cubic BaSnO3 [Pm-3m], at 5 GPa | PBE (remark: doubtful) | hole mass (harmonic mean over directions) 0.993 m_e